compound	system	theory	remark	dTS(H–O) of the bond formed in the reaction [Å]	dTS(O–Al) of the bond formed in the reaction [Å]	O–H separation at the saddle point for the bond that breaks [Å]	lower bound on the imaginary frequency of the transition state [1/cm]
amorphous Al2O3 with 7.2 OH per nm²	reaction OctPO3H2 → C8H18O3P* + H* (by O-H scission; OctPO3H2 = octylphosphonic acid), 2.22 nm² cell	r2SCAN+rVV10	one patch of a glass that a learned potential made; other bonds change too; the slab has a lower form	1.20	1.84	1.28	723